First-principles data

BSE on r²SCAN predicts that PF<sub>3</sub> (Cm) has a P K-edge linear dichroism of 1.83 Mb and a BSE core-exciton binding energy of the first P K-edge peak of 6.9 eV.

BSE on r²SCAN predicts that PH<sub>2</sub>F<sub>6</sub>B (P1) has a P K-edge linear dichroism of 1.50 Mb and a BSE core-exciton binding energy of the first P K-edge peak of 6.4 eV.

BSE on r²SCAN gives SiPF<sub>7</sub> (P1) a P K-edge linear dichroism of 1.85 Mb and a BSE core-exciton binding energy of the first P K-edge peak of 6.9 eV.